Computed values

crystal  case  theory  remark  result
O3 adsorbed on amorphous SiO2 with 4.1 Si-CH3 per nm²  coverage 0.69 per nm², reacted: split into CH3O (with CH3 from the surface, unbound) and O2 (on C and Si), 1 O-O bond opened  HSE06-D3//r2SCAN+rVV10  not checked against measurements; one small patch, and a learned potential made the glass; other products may be lower  energy of reactive adsorption from the gas phase, negative for exothermic adsorption -5.45 eV
single W atom on freestanding monolayer 1H-MoSe2 with an O_Se substitutional defect in the upper face  -  RPBE on r2SCAN+rVV10 geometries  not checked against measurements; the top is a crossing of two electronic states; a trap on the path costs more to leave; from below, a trap on the path costs more to leave  permeation barrier through the sheet from the upper side, relative to the adsorption site where the atom lands 0.70 eV; energy barrier for penetration through the sheet from below, measured from the landing site 0.08 eV
the reaction CH3C(CH)OH* → CH3C(CH)O* + H* on Ir(111)  -  r2SCAN+rVV10//rev-vdW-DF2  not checked against measurements  reaction energy with each species adsorbed separately -0.52 eV
an isolated pair of neutral Cd and I atoms  lowest electronic state found, spin-unrestricted  scalar-relativistic Hartree-Fock  unlike r2SCAN's  net unpaired electron count at an internuclear distance of 0.6 Å 7
pristine W(110)  reaction C5H13O2Si* → C3H7* + C2H6O2Si* at a full inhibitor layer of trimethoxy(propyl)silane (bound by Si(nPr)(OMe)3 → SiC5H13O2* + CH2O* + ½ H2; 2.0 per nm²), 1.48 nm² cell  r2SCAN+rVV10  this method missed its lab check on layers' densities and losses; the products may lie far above their lowest places  ΔE_r (products adsorbed on the surface) 1.09 eV
gas-phase reaction Hf(NMe2)2(OH)2 → Hf(NMe2)2(OH) + OH  -  ωB97M-V//PBE0-D3(BJ)  not checked against measurements  bond strength as the dissociation enthalpy at T = 298 K 550.6 kJ mol⁻¹; ΔG_r at 298 K and 1 bar 508 kJ mol⁻¹; ΔG_r at 500 K and 1 bar 479 kJ mol⁻¹; ΔG_r at 700 K and 1 bar 451 kJ mol⁻¹
the gas-phase ligand exchange Ir(acac)(CO)2 + AlCl3 → IrCl(CO)2 + Al(acac)Cl2  acac: acetylacetonate  transition-state theory with Eckart tunneling on ωB97M-V//ωB97X-D3(BJ)  not checked against measurements; in ωB97M-V at 300 °C it's limited by collisions, so only an upper bound; overstated, as the saddle lies below the reactants  decadic logarithm of the fraction of reactive collisions in the infinite-pressure limit at 100 °C 0.0; decadic logarithm of the fraction of reactive collisions in the infinite-pressure limit at 200 °C 0.0; decadic logarithm of the fraction of reactive collisions in the infinite-pressure limit at 300 °C 0.0; decadic logarithm of the fraction of reactive collisions in the infinite-pressure limit at 400 °C -0.1
amorphous MgSiO3  reaction Si-O + H2O → Si-OH + H-O of one molecule with one Si-O bond, at one 1.55 Å bond picked for a low transition state, with the attacked Si bonded to 4 O, and the leaving O to 1 Si and 1 Mg at an angle of 151° to the bond  r2SCAN on r2SCAN+rVV10 geometries  barely checked against measurements; a learned potential made the glass; other bonds change too; probably about 0.2 eV too low, to judge by coupled cluster on molecules; the search is unsure in glasses with a metal; includes the molecule's move from another atom, where it may react more easily; the attacked bond doesn't fully break  transition-state energy above the molecule's lowest state beside the bond 0.48 eV